First-principles data

According to MACE-MPA-0 (machine-learned potential), AlNb₃ (Immm, no. 71) has a GH of 57.75 GPa, a modulus of elasticity (Hill average) of 155.2 GPa, a Poisson's ratio νH in the Hill approximation of 0.344, a speed of sound (longitudinal, polycrystalline) of 5.808 km s⁻¹, a polycrystalline transverse sound velocity of 2.836 km s⁻¹ and a Debye temperature from elastic constants of 364.1 K. Measurements on AlNb3 (Pm-3n) find a Debye temperature of 290 K. Measurements on AlNb3 (phase not stated) find a longitudinal speed of sound of 5.64 km/s (polycrystal, 4.2 K).